DFT results

Calculations on La3SnO3 (C2/m) with r²SCAN (remark: doubtful: the average over energy may be far from the value at the Fermi level itself, and can even change the other way) yield an electronic DOS in a window of about ±0.4 eV centered on the Fermi energy of 0.208 states/eV per atom.
With rVV10, we obtain for 2H-tantalum diselenide (P6₃/mmc) an electronic DOS in a window of about ±0.4 eV centered on the Fermi energy of 0.682 states/eV per atom.
With PBEsol, we obtain for tetragonal TaCoAl₅ (P4/mmm) an electronic DOS in a window of about ±0.4 eV centered on the Fermi energy of 0.483 states/eV per atom.
With r2SCAN+SOC, we obtain for Si substituting for C (next to 6 Nb) in TaNb2MoC2 (P3m1) (1 in 8) an electronic DOS in a window of about ±0.4 eV centered on the Fermi energy of 0.389 states/eV per atom.
Calculations on Sc substituting for Ru (Sc_{Ru}) in modified-fluorite ruthenium dioxide (1 of 8 replaced) with r2SCAN+D3(BJ)-ATM yield an electronic DOS in a window of about ±0.4 eV centered on the Fermi energy of 0.543 states/eV per atom.
With r²SCAN, we obtain for Sr substituting for Ca (Sr_{Ca}) (7-fold site) in trigonal calcium digermanide (CaGe₂) (P3̄m1) (1 of 12 replaced) an electronic DOS in a window of about ±0.4 eV centered on the Fermi energy of 0.201 states/eV per atom.
With LDA, we obtain for Y8BTe4Se3 (R-3m) an electronic DOS in a window of about ±0.4 eV centered on the Fermi energy of 0.370 states/eV per atom.
Calculations on tetragonal EuCo₂Si₂ (I4/mmm) with optB86b-vdW+U yield an electronic DOS in a window of about ±0.4 eV centered on the Fermi energy of 0.606 states/eV per atom, a spin polarization ratio near the Fermi energy of 16.25 % and a max. atomic spin moment ms of 6.660 μ_B.
With r2SCAN+SOC, we obtain for the neutral vanadium self-interstitial in monoclinic Ta₃NbV₂C₃ (Cm) (27 atoms per supercell) an electronic DOS in a window of about ±0.4 eV centered on the Fermi energy of 0.401 states/eV per atom.
With r2SCAN+rVV10, we obtain for Pb substituting for Tl in Li2Tl (Cmcm) (1 in 12) an electronic DOS in a window of about ±0.4 eV centered on the Fermi energy of 0.262 states/eV per atom.
Calculations on Fe substituting for Mn (Fe_{Mn}) in Ni2In-type MnCoGe (doped with 25% iron) with r2SCAN+rVV10 yield an electronic DOS in a window of about ±0.4 eV centered on the Fermi energy of 0.512 states/eV per atom, a spin polarization ratio near the Fermi energy of -21.12 %, a cell spin magnetic moment of 16.48 μ_B and a max. atomic spin moment ms of 3.651 μ_B.
Calculations on a neutral Te-on-Se antisite (Te_{Se}) (next to 2 Hf and 1 Ta) in triclinic HfTaSe₂Te₂ (P1̄) (24 atoms per supercell) with rVV10 (remark: doubtful: it relaxed to a cell whose proportions differ from the given one's by over 8%) yield an electronic DOS in a window of about ±0.4 eV centered on the Fermi energy of 0.502 states/eV per atom.
Calculations on bcc indium with PBEsol (remark: doubtful) yield an electronic DOS in a window of about ±0.4 eV centered on the Fermi energy of 0.554 states/eV per atom.
Calculations on a neutral missing Sr atom (v_{Sr}) in orthorhombic SrCaCuGe₂Si (Fmmm) (24 atoms per supercell) with r2SCAN+D3(BJ) yield an electronic DOS in a window of about ±0.4 eV centered on the Fermi energy of 0.296 states/eV per atom.
With rev-vdW-DF2, we obtain for Pt substituting for Au (Pt_{Au}) in cubic AuNiSb (F4̄3m) (1 of 8 replaced) an electronic DOS in a window of about ±0.4 eV centered on the Fermi energy of 0.572 states/eV per atom.
With LDA, we obtain for a neutral missing Al atom (v_{Al}) in cubic CaMgAl₄ (F4̄3m) (48 atoms per supercell) an electronic DOS in a window of about ±0.4 eV centered on the Fermi energy of 0.524 states/eV per atom.
Calculations on La substituting for Y in MgY2Ag5 (I4/mmm) (1 in 8) with LDA yield an electronic DOS in a window of about ±0.4 eV centered on the Fermi energy of 0.569 states/eV per atom.
With HSE12s, we obtain for orthorhombic NbAu₂ (Cmmm) an electronic DOS in a window of about ±0.4 eV centered on the Fermi energy of 0.258 states/eV per atom.
Calculations on Bi substituting for Mo (Bi_{Mo}) (site 2 of 2) in hexagonal ZrMo₃S₈ (P6̄m2) (1 of 9 replaced) with HISS yield an electronic DOS in a window of about ±0.4 eV centered on the Fermi energy of 0.143 states/eV per atom.
Calculations on a neutral missing Si atom (v_{Si}) in tetragonal CaRuFeSi₂ (I4̄m2) (25 atoms per supercell) with HSE06 (remark: doubtful: the cells may be in different spin or electronic states, so their differences needn't come from the stated change) yield an electronic DOS in a window of about ±0.4 eV centered on the Fermi energy of 0.372 states/eV per atom.
Calculations on Sb substituting for Si (Sb_{Si}) in hexagonal Zr₅Si₃N (P6₃/mcm) (1 of 12 replaced) with LDA yield an electronic DOS in a window of about ±0.4 eV centered on the Fermi energy of 0.438 states/eV per atom.
With WC, we obtain for a neutral Sb-on-Bi antisite (Sb_{Bi}) in tetragonal Ca₄Bi₂Sb (I4̄2d) (28 atoms per supercell) an electronic DOS in a window of about ±0.4 eV centered on the Fermi energy of 0.600 states/eV per atom.
With PBEsol, we obtain for a neutral Co-on-Sn antisite (Co_{Sn}) (6-fold site) in monoclinic CoAg₂CuSn₄ (P2/m) (32 atoms per supercell) an electronic DOS in a window of about ±0.4 eV centered on the Fermi energy of 0.582 states/eV per atom, a spin polarization ratio near the Fermi energy of -12.40 %, a cell spin magnetic moment of 2.539 μ_B and a max. atomic spin moment ms of 1.701 μ_B.
Calculations on Se substituting for P (Se_{P}) (site 3 of 4) in tetragonal Hf₄Ni₃P₈ (P4̄m2) (doped with 12.5% selenium) with HSE06 yield an electronic DOS in a window of about ±0.4 eV centered on the Fermi energy of 0.224 states/eV per atom.
Calculations on In substituting for Au in Pt2Au2Cu3 (P-1) (1 in 8) with HSE12s yield an electronic DOS in a window of about ±0.4 eV centered on the Fermi energy of 0.261 states/eV per atom.
Calculations on orthorhombic Cr₅MnRh₆ (Cmmm) with PBEsol (remark: not the ground state; doubtful) yield an electronic DOS in a window of about ±0.4 eV centered on the Fermi energy of 1.050 states/eV per atom, a spin polarization ratio near the Fermi energy of 17.20 %, a G_VRH of 141.1 GPa, an isotropic Young's modulus in the Voigt–Reuss–Hill (VRH) scheme of 344.9 GPa, a max. atomic spin moment ms of 2.563 μ_B and a Poisson's ratio (Voigt–Reuss–Hill average) of 0.223.
Calculations on B2 PdIn with LDA yield an electronic DOS in a window of about ±0.4 eV centered on the Fermi energy of 0.343 states/eV per atom.
Calculations on neutral O in an interstitial position (Oᵢ) in rhombohedral Cu₂Cr₃SbSe₈ (R3̄m) (28 atoms per supercell) with PBEsol yield an electronic DOS in a window of about ±0.4 eV centered on the Fermi energy of 0.346 states/eV per atom, a spin polarization ratio near the Fermi energy of 41.45 %, a cell spin magnetic moment of 16.25 μ_B and a max. atomic spin moment ms of 2.753 μ_B.
Calculations on rhombohedral NiSnSb (R3̄m) with r²SCAN yield an electronic DOS in a window of about ±0.4 eV centered on the Fermi energy of 0.479 states/eV per atom.
Calculations on a neutral Ag-on-As antisite (Ag_{As}) in cubic Ag₃AsSe₄ (P4̄3m) (32 atoms per supercell) with r²SCAN yield an electronic DOS in a window of about ±0.4 eV centered on the Fermi energy of 0.509 states/eV per atom.
Calculations on F substituting for O (F_{O}) in tetragonal CaCuO₂ (P4/mmm) (1 of 16 replaced) with BEEF-vdW yield an electronic DOS in a window of about ±0.4 eV centered on the Fermi energy of 0.165 states/eV per atom.
Calculations on a neutral missing Pd atom (v_{Pd}) in L11 PdAg (R3̄m) (32 atoms per supercell) with r2SCAN+D3(BJ)-ATM+SOC yield an electronic DOS in a window of about ±0.4 eV centered on the Fermi energy of 0.442 states/eV per atom.